DFT results

## HfTaC2 [P4/mmm]
r2SCAN results
field gradient Vzz (Hf): 1.90 ×10²¹ V/m²
field gradient's asymmetry (Hf): 0.00
quadrupole coupling size (Hf): 155 MHz
highest NQR line (Hf): 33.1 MHz
field gradient Vzz (Ta): -7.52 ×10²¹ V/m²
field gradient's asymmetry (Ta): 0.00

## ScCu2Si2 [#139]
r2SCAN results
field gradient Vzz (Sc): 1.07 ×10²¹ V/m²
field gradient's asymmetry (Sc): 0.00
quadrupole coupling size (Sc): 5.67 MHz
highest NQR line (Sc): 1.22 MHz
field gradient Vzz (Cu): -0.70 ×10²¹ V/m²
field gradient's asymmetry (Cu): 0.00

## CoNiRhPt [#119]
r2SCAN results
field gradient Vzz (Co): 2.45 ×10²¹ V/m²
field gradient's asymmetry (Co): 0.00
quadrupole coupling size (Co): 24.9 MHz
highest NQR line (Co): 5.34 MHz
field gradient Vzz (Ni): 0.85 ×10²¹ V/m²
field gradient's asymmetry (Ni): 0.00

## Cs4OCl2 [#12]
r2SCAN+rVV10 results
field gradient Vzz (O): -0.38 ×10²¹ V/m²
field gradient's asymmetry (O): 0.96
quadrupole coupling size (O): 0.238 MHz
highest NQR line (O): 0.063 MHz
field gradient Vzz (Cl): 1.35 ×10²¹ V/m²
field gradient's asymmetry (Cl): 0.13

## RbBa2CrBr8 [P2/m]
r2SCAN+U+rVV10 results
field gradient Vzz (Rb): 1.79 ×10²¹ V/m²
field gradient's asymmetry (Rb): 0.17
quadrupole coupling size (Rb): 5.77 MHz
highest NQR line (Rb): 2.90 MHz
field gradient Vzz (Ba): -7.27 ×10²¹ V/m²
field gradient's asymmetry (Ba): 0.57

## YScNi [C2/m]
r2SCAN results
field gradient Vzz (Y): -2.53 ×10²¹ V/m²
field gradient's asymmetry (Y): 0.75
field gradient Vzz (Sc): 0.89 ×10²¹ V/m²
field gradient's asymmetry (Sc): 0.01
quadrupole coupling size (Sc): 4.74 MHz
highest NQR line (Sc): 1.02 MHz

## Ge3Se2I2 [C2/m]
r2SCAN+rVV10 results
field gradient Vzz (Se): -4.51 ×10²¹ V/m²
field gradient's asymmetry (Se): 0.37
field gradient Vzz (I): 14.5 ×10²¹ V/m²
field gradient's asymmetry (I): 0.42
quadrupole coupling size (I): 241 MHz
highest NQR line (I): 69.8 MHz

## YZnSi [P63/mmc]
r2SCAN results
field gradient Vzz (Zn): 3.19 ×10²¹ V/m²
field gradient's asymmetry (Zn): 0.00
quadrupole coupling size (Zn): 9.41 MHz
highest NQR line (Zn): 2.82 MHz
field gradient Vzz (Si): -0.46 ×10²¹ V/m²
field gradient's asymmetry (Si): 0.00

## Zr3Ir2PdZn2Al [#38]
r2SCAN results
field gradient Vzz (Pd): 6.10 ×10²¹ V/m²
field gradient's asymmetry (Pd): 0.47
quadrupole coupling size (Pd): 97.3 MHz
highest NQR line (Pd): 28.1 MHz
field gradient Vzz (Zn): 2.69 ×10²¹ V/m²
field gradient's asymmetry (Zn): 0.40

## CrCm2SbO7 [#74]
r2SCAN+U results
field gradient Vzz (Cr): -3.52 ×10²¹ V/m²
field gradient's asymmetry (Cr): 0.61
quadrupole coupling size (Cr): 12.8 MHz
highest NQR line (Cr): 6.77 MHz
field gradient Vzz (Sb): 11.9 ×10²¹ V/m²
field gradient's asymmetry (Sb): 0.24

## TiNbMoPd [#99]
r2SCAN results
field gradient Vzz (Pd): -6.94 ×10²¹ V/m²
field gradient's asymmetry (Pd): 0.00
quadrupole coupling size (Pd): 111 MHz
highest NQR line (Pd): 33.2 MHz

## LaCoSb3 [#57]
r2SCAN results
field gradient Vzz (Co): 1.73 ×10²¹ V/m²
field gradient's asymmetry (Co): 0.94
quadrupole coupling size (Co): 17.6 MHz
highest NQR line (Co): 3.41 MHz

## Y3Sc3RuTe2 [#189]
r2SCAN results
field gradient Vzz (Y): -6.20 ×10²¹ V/m²
field gradient's asymmetry (Y): 0.70
field gradient Vzz (Sc): -2.34 ×10²¹ V/m²
field gradient's asymmetry (Sc): 0.61
quadrupole coupling size (Sc): 12.4 MHz
highest NQR line (Sc): 2.56 MHz

## Aurivillius-phase SrBi4Ti4O15 [#36]
r2SCAN results
field gradient Vzz (Sr): 2.38 ×10²¹ V/m²
field gradient's asymmetry (Sr): 0.85
quadrupole coupling size (Sr): 17.6 MHz
highest NQR line (Sr): 2.75 MHz

## SrPtAu2In [Imm2]
r2SCAN results
field gradient Vzz (Sr): 5.84 ×10²¹ V/m²
field gradient's asymmetry (Sr): 0.03
quadrupole coupling size (Sr): 43.1 MHz
highest NQR line (Sr): 7.18 MHz
field gradient Vzz (In): 4.25 ×10²¹ V/m²
field gradient's asymmetry (In): 0.14

## Cu6InO8 [Fm-3m]
r2SCAN results
field gradient Vzz (Cu): -0.76 ×10²¹ V/m²
field gradient's asymmetry (Cu): 0.36
quadrupole coupling size (Cu): 4.06 MHz
highest NQR line (Cu): 2.07 MHz
field gradient Vzz (In): -1.44 ×10²¹ V/m²
field gradient's asymmetry (In): 0.01

## AgSbS2 [P2/c]
r2SCAN results
field gradient Vzz (Ag): 2.96 ×10²¹ V/m²
field gradient's asymmetry (Ag): 0.29
field gradient Vzz (Sb): -22.4 ×10²¹ V/m²
field gradient's asymmetry (Sb): 0.63
quadrupole coupling size (Sb): 294 MHz
highest NQR line (Sb): 82.6 MHz

## Nd2Co2SiC [#71]
r2SCAN results
field gradient Vzz (Co): -5.41 ×10²¹ V/m²
field gradient's asymmetry (Co): 0.57
quadrupole coupling size (Co): 54.9 MHz
highest NQR line (Co): 11.4 MHz
field gradient Vzz (Si): -4.70 ×10²¹ V/m²
field gradient's asymmetry (Si): 0.79

## PbNiPuO6 [#163]
r2SCAN+U results
field gradient Vzz (O): 7.42 ×10²¹ V/m²
field gradient's asymmetry (O): 0.92
quadrupole coupling size (O): 4.59 MHz
highest NQR line (O): 1.23 MHz

## Ti3Se4 [P63/m]
r2SCAN results
field gradient Vzz (Ti): 2.45 ×10²¹ V/m²
field gradient's asymmetry (Ti): 0.44
quadrupole coupling size (Ti): 14.6 MHz
highest NQR line (Ti): 3.07 MHz

## NbNi4Zn3 [#166]
r2SCAN results
field gradient Vzz (Nb): 2.50 ×10²¹ V/m²
field gradient's asymmetry (Nb): 0.00
quadrupole coupling size (Nb): 19.4 MHz
highest NQR line (Nb): 3.23 MHz

## C12H10Br2 [#15]
r2SCAN+rVV10 results
field gradient Vzz (Br): 72.3 ×10²¹ V/m²
field gradient's asymmetry (Br): 0.13
quadrupole coupling size (Br): 540 MHz
highest NQR line (Br): 271 MHz

## YPtAu [#107]
r2SCAN results
field gradient Vzz (Y): -0.16 ×10²¹ V/m²
field gradient's asymmetry (Y): 0.00

## LaAu2ZnGa2 [#164]
r2SCAN results
field gradient Vzz (La): -1.38 ×10²¹ V/m²
field gradient's asymmetry (La): 0.00
quadrupole coupling size (La): 6.86 MHz
highest NQR line (La): 1.47 MHz
field gradient Vzz (Zn): 0.54 ×10²¹ V/m²
field gradient's asymmetry (Zn): 0.00

## TlBi3V2O10 [#1]
r2SCAN results
field gradient Vzz (Tl): 6.33 ×10²¹ V/m²
field gradient's asymmetry (Tl): 0.70

## Ta2S8I [I422]
r2SCAN+rVV10 results
field gradient Vzz (I): -23.8 ×10²¹ V/m²
field gradient's asymmetry (I): 0.00
quadrupole coupling size (I): 397 MHz
highest NQR line (I): 119 MHz

## CaYAg2 [P4/mmm]
r2SCAN results
field gradient Vzz (Ag): -1.04 ×10²¹ V/m²
field gradient's asymmetry (Ag): 0.00

## TiFeNiPt [#47]
r2SCAN results
field gradient Vzz (Ni): 0.70 ×10²¹ V/m²
field gradient's asymmetry (Ni): 0.50
quadrupole coupling size (Ni): 2.75 MHz
highest NQR line (Ni): 1.43 MHz

## Cs2Mo2O7 [C2/m]
r2SCAN+rVV10 results
field gradient Vzz (Cs): 4.96 ×10²¹ V/m²
field gradient's asymmetry (Cs): 0.85
quadrupole coupling size (Cs): 0.411 MHz
highest NQR line (Cs): 0.081 MHz
field gradient Vzz (Mo): 3.16 ×10²¹ V/m²
field gradient's asymmetry (Mo): 0.87

## Y(OH)Se [#11]
r2SCAN results
field gradient Vzz (H): 4.02 ×10²¹ V/m²
field gradient's asymmetry (H): 0.01
quadrupole coupling size (H): 0.277 MHz
highest NQR line (H): 0.209 MHz
field gradient Vzz (Se): 3.15 ×10²¹ V/m²
field gradient's asymmetry (Se): 0.51

## Hg(SeH)Br [#8]
r2SCAN+rVV10 results
field gradient Vzz (H): 1.37 ×10²¹ V/m²
field gradient's asymmetry (H): 0.03
quadrupole coupling size (H): 0.095 MHz
highest NQR line (H): 0.072 MHz
field gradient Vzz (Se): -17.5 ×10²¹ V/m²
field gradient's asymmetry (Se): 0.95

## TiGe2 [Cmcm]
r2SCAN results
field gradient Vzz (Ti): -0.37 ×10²¹ V/m²
field gradient's asymmetry (Ti): 0.05
quadrupole coupling size (Ti): 2.23 MHz
highest NQR line (Ti): 0.477 MHz